AgBSe2 (C2/c), electrons
functional: r2SCAN + SOC
absolute Seebeck coefficient S(T = 600 K) at doping level N = 1e+18 cm⁻³: -658 uV/K
absolute Seebeck coefficient S(T = 600 K) at doping level N = 1e+19 cm⁻³: -460 uV/K
absolute Seebeck coefficient S(T = 600 K) at doping level N = 1e+20 cm⁻³: -267 uV/K
absolute Seebeck coefficient S(T = 600 K) at doping level N = 1e+21 cm⁻³: -109 uV/K

SrMnSbO6 (P312), for T = 600 K
functional: r2SCAN+U
a-axis phonon thermal conductivity κph: 1.7 W m-1 K-1
lattice thermal conductivity κl in the b direction: 1.7 W m-1 K-1
κph ∥ c: 1.3 W m-1 K-1